Simulation summary

Calculations on a Zn atom (neighbours O at 1.92, 1.94, 1.95 and 2.25 Å; H at 1.78 Å; nearest metal Zn at 2.92 Å; 1.78 Å from the defect) at interstitial H (charge 0; as H on metal; nearest metals Zn at 1.8 Å, Zn at 1.8 Å, In at 2.7 Å, Ga at 2.9 Å and In at 3.1 Å) in a-InGaZnO$_{4}$ (low density, 4.75 g/cc) with LAK on r²SCAN geometries (remark: a learned potential made the glass; the structure isn't a minimum in HSE06; the isotropic part lacks core polarization; this form is never the stable one in HSE06) yield an isotropic ⁶⁷Zn hyperfine coupling constant of -59.1 MHz, a principal ⁶⁷Zn HFCC (smallest in magnitude) of -48.6 MHz, a principal value of A(⁶⁷Zn) with the second-largest magnitude of -50.0 MHz and a principal ⁶⁷Zn hyperfine coupling constant of largest magnitude of -78.8 MHz.